Simulation summary

splitting of a free TeHBr molecule into neutral TeH and Br fragments
functional: PBE0-D3(BJ)//ωB97X-D3(BJ)
remark: not checked against measurements
dissociation energy at 0 K: 2.09 eV

the gas-phase dissociation SiMe3(NC4H8) → SiMe2(NC4H8) + CH3, ligand: pyrrolidino
functional: B2GP-PLYP-D3(BJ)//ωB97X-D3(BJ)
remark: not checked against measurements
dissociation energy at 0 K: 3.78 eV

gas-phase dissociation HfMeCl3 → HfCl3 + CH3
functional: PBE0-D3(BJ)//ωB97X-D3(BJ)
remark: not checked against measurements
dissociation energy at 0 K: 3.31 eV

gas-phase dissociation MoCpH2 → MoCpH + H
functional: B2GP-PLYP-D3(BJ)//ωB97X-D3(BJ)
remark: not checked against measurements; a ground state's spin is unsure
dissociation energy at 0 K: 2.64 eV

splitting of a free SF2Br molecule into neutral SF2 and Br fragments
functional: B2GP-PLYP-D3(BJ)//ωB97X-D3(BJ)
remark: not checked against measurements
dissociation energy at 0 K: 0.54 eV

CH3 + CH2 dissociation channel of the isolated C2H5 molecule, parent molecule: ethyl radical
functional: B2GP-PLYP-D3(BJ)//ωB97X-D3(BJ)
remark: not checked against measurements
dissociation energy at 0 K: 4.18 eV

gas-phase dissociation TaCl5(NCMe) → TaCl5 + MeCN, NCMe: acetonitrile
functional: PBE0-D3(BJ)//ωB97X-D3(BJ)
remark: not checked against measurements
dissociation energy at 0 K: 0.86 eV

AlCl2 + NH2 dissociation channel of the isolated AlCl2(NH2) molecule
functional: ωB97M-V//ωB97X-D3(BJ)
remark: not checked against measurements
dissociation energy at 0 K: 4.64 eV

gas-phase dissociation AlH2(OMe) → AlH2 + OCH3
functional: B2GP-PLYP-D3(BJ)//ωB97X-D3(BJ)
remark: not checked against measurements
dissociation energy at 0 K: 4.96 eV

splitting of a free CCl3O molecule into neutral CCl3 and O fragments, parent molecule: trichloromethoxy radical
functional: CCSD(T)//ωB97X-D3(BJ)
remark: not checked against measurements
dissociation energy at 0 K: 3.58 eV

gas-phase dissociation MoCl2(NCMe) → MoCl(NCMe) + Cl, NCMe: acetonitrile
functional: r2SCAN-D4//ωB97X-D3(BJ)
remark: not checked against measurements; a ground state's spin is unsure
dissociation energy at 0 K: 4.35 eV

GaH2 + NH3 dissociation channel of the isolated GaH2(NH3) molecule
functional: B2GP-PLYP-D3(BJ)//ωB97X-D3(BJ)
remark: not checked against measurements
dissociation energy at 0 K: 0.70 eV